Simulation summary

With r²SCAN+rVV10, we obtain for a substrate-free ZrO2 film 2 cation layers thick, cut parallel to the (110) plane of the tetragonal P42/nmc crystal (orientation given for a 3.6 × 3.6 × 5.2 Å bulk cell, uncapped film at its equilibrium in-plane lattice constants, areas referred to the as-cut film) (remark: not checked against measurements; the film left that phase as it relaxed, and what it became depends on the search) a lower principal in-plane strain from the bulk's lattice (positive if tensile) of -9.59 %, a higher principal in-plane strain from the bulk's lattice (positive if tensile) of 8.44 % and an energy gained by relaxing the in-plane lattice of 469.5 meV per cation.